Computed values

compound & space group & system & method & remark & change in the relaxed work of separation per Ru atom (its segregation energy from the crystal to the new surface, negative if it embrittles) [eV] & relative change in the relaxed work of separation (from the pure crystal's) [%] & relaxed work of separation (both faces together) [J/m²] \\
\hline
MoSi2 & I4/mmm & cleavage through a sheet of Ru on Mo sites in the (001) plane, C11b structure, 2.44 Ru per nm² or 1 per 4 primitive cells of the plane, neutral cell, cut between atomic planes 1.33 Å apart, with Si outermost on both sides & PBEsol on rescaled r2SCAN geometries & not checked against measurements & -0.76 & -5.7 & 4.97 \\